Calculated properties

## amorphous MoO₃ with 4.1 OH/nm² (model of the native oxide on Mo), bis(ethylcyclopentadienyl)ruthenium adsorbed on a full inhibitor layer of acetic acid (bound by AcOH + OH* → C2H3O2* + H2O; 4.1 per nm²), less one molecule per cell,, surface cell area 1.46 nm²
r2SCAN+rVV10 results
remark: a structure isn't fully relaxed; one patch of a glass that a learned potential made; the reference layer relaxed to a lower form
z(Ru, precursor) − z(top heavy atom, undisturbed layer): 1.5 Å